Simulation summary

Task: estimate the PBE+U result for CaNi2As2O8 (R-3).
Answer: magnetic moment per atom 0.00 μB per atom

Q: What does PBEsol give for LaGdO3 (P3m1)?
A: The magnetic moment per atom is 1.40 μB per atom.

Q: What does PBEsol give for MoSnO4 (Cmmm) (+2.4% shear strain between [010] and [100])?
A: The magnetic moment per atom is 0.00 μB per atom.

Q: What does PBEsol give for CoAgCu2 (P4/mmm) (at 7.5 GPa)?
A: The magnetic moment per atom is 0.40 μB per atom.

Q: What does LAK give for Ni2H (R-3m) (+1% uniaxial strain along [0001])?
A: The magnetic moment per atom is 0.37 μB per atom.

Q: What does PBE+U give for Pb2RuMnO6 (I4/m)?
A: The magnetic moment per atom is 0.15 μB per atom.

Task: estimate the LDA result for CoNi3 (R-3m) (-0.5% uniaxial strain along [0001]).
Answer: magnetic moment per atom 0.83 μB per atom
Measurements on unstrained Co0.25Ni0.75 (alloy, fcc, Fm-3m) find a saturation moment per atom of 0.876 μB (298 K).

Task: estimate the PBE result for CoPb3S4 (Cmmm) (remark: not the ground state).
Answer: magnetic moment per atom 0.35 μB per atom